DFT results

Within r2SCAN ΔSCF on r2SCAN+rVV10 geometries, a surface Pt atom (bonded to 9 Pt, and to O of the adsorbate; 1.1 Å below the adsorbate-free surface's top heavy atom) beside reacted acetic acid (split into C2H3O (on O and Pt) and OH (on Pt)) on O-covered Pt(111) (0.25 ML, fcc sites, 2×2) (surface coverage 0.94 nm⁻²) (remark: other products may be lower) is found to have a core-level Pt 4f7/2 binding energy (from the Fermi level, calibrated to one measured line) of 71.59 eV, a core-level Pt 4f7/2 binding-energy shift (relative to the substrate's own line) of 0.53 eV, an initial-state part of the Pt 4f7/2 shift (relative to the substrate's own line) of 0.40 eV and a final-state (screening) part of the Pt 4f7/2 shift (relative to the substrate's own line) of 0.13 eV.